Within r2SCAN, AlGaV6 [Amm2, #38] is found to have a 3d-projected local density of states at the Fermi level per eV per vanadium atom of 0.56, a 4s-projected local density of states at the Fermi level per eV per gallium atom of 0.009, a 4p-projected local density of states at the Fermi level per eV per gallium atom of 0.094 and a 3p-projected local density of states at the Fermi level per eV per aluminum atom of 0.10.
C14H11BrClNO [P-1, #2] was studied in r²SCAN+rVV10, where its volume per atom equals 10.9 A^3/atom.
Within r2SCAN, beta-GaO2H is found to have an elastic stiffness constant C11 of 362 GPa, an elastic stiffness constant C12 of 85.1 GPa, an elastic stiffness constant C13 of 116 GPa, an elastic stiffness constant C22 of 263 GPa, an elastic stiffness constant C23 of 56.9 GPa and an elastic stiffness constant C33 of 272 GPa.
Within r2SCAN, Ca2AgZn2P3 [P63/mmc] is found to have a volume per atom of 19.9 A^3/atom.
Within r²SCAN+rVV10, C20H16Cu2N4O21V8 [P-1, #2] is found to have a formation energy relative to the convex hull of 176 meV atom⁻¹, an atomisation energy per atom of 5.51 eV atom⁻¹ and a crystal density of 2.46 g/cc.
Within r²SCAN+U, TiRh2CoO6 [R3, #146] is found to have an onset of opposite-spin states below the top of the valence band of 0.06 eV and an opposite-spin conduction band edge above the CBM of 0.03 eV.
Within r²SCAN+rVV10, C24H16HgMn2N4S6Sb2 [P-1, #2] is found to have a size of the spin moment per manganese atom with spin-orbit interaction included of 4.14 μ_B.
Within r2SCAN, Al4Ag5 [C2/m, #12] is found to have an interband part of Im ε(ω) at a photon energy of 3 eV of 12 and an interband part of Im ε(ω) at a photon energy of 5 eV of 2.9.